First-principles data

## Ti2Ru (space group Cmcm)
r2SCAN meta-GGA results
room-temperature resistivity: 24.6 uOhm cm

## ZrTaNb (space group I4mm)
r2SCAN meta-GGA results
room-temperature resistivity: 45.7 uOhm cm

## TiNbSiC (space group P-6m2), on the lattice of TiNbGaC
r2SCAN meta-GGA results
room-temperature resistivity: 31.2 uOhm cm

## VMo3Ga2C2 (space group P3m1)
GGA-PBEsol results
room-temperature resistivity: 31.2 uOhm cm

## GaIr$_{2}$Zn (space group P4/mmm), on the lattice of Ir2ZnAl
r2SCAN meta-GGA results
room-temperature resistivity: 2.9 uOhm cm

## Ca$_{2}$Cu$_{3}$Y (space group P4/mmm), on the lattice of Ca2YZn3
GGA-PBEsol results
room-temperature resistivity: 28.0 uOhm cm

## Cu$_{2}$Nb (space group P6/mmm), on the lattice of NbAu2
GGA-PBEsol results
room-temperature resistivity: 36.1 uOhm cm

## HfPRh (space group P$\bar{6}$2m), on the lattice of TaRhP
r2SCAN meta-GGA results
room-temperature resistivity: 144.2 uOhm cm

## AuBa$_{2}$ (space group R$\bar{3}$m)
r2SCAN meta-GGA results
room-temperature resistivity: 49.9 uOhm cm

## PRhRu (space group F$\bar{4}$3m)
GGA-PBEsol results
room-temperature resistivity: 11.2 uOhm cm

## Al$_{9}$Nb$_{2}$Ta (space group Fmmm)
GGA-PBEsol results
remark: doubtful
room-temperature resistivity: 23.8 uOhm cm

## CV$_{2}$ (space group P$\bar{3}$m1)
r2SCAN meta-GGA results
room-temperature resistivity: 23.1 uOhm cm

## ordered Ta$_{0.75}$Nb$_{0.25}$W$_{0.5}$Mo$_{0.5}$ (space group Pmm2)
GGA-PBEsol results
room-temperature resistivity: 4.6 uOhm cm

## AlNTi$_{2}$ MAX phase, +3.38% shear strain between [0001] and [11-20]
GGA-PBEsol results
room-temperature resistivity: 18.9 uOhm cm
experiment: unstrained AlNTi2 (P63/mmc): resistivity = 25 μΩ cm (300 K, residual resistivity ratio 8.6)

## Ca$_{3}$MgN (space group Pm$\bar{3}$m)
r2SCAN meta-GGA results
room-temperature resistivity: 17.3 uOhm cm

## MgZrRuAg (space group P4mm), on the lattice of MgZrRuRh
GGA-PBEsol results
room-temperature resistivity: 22.3 uOhm cm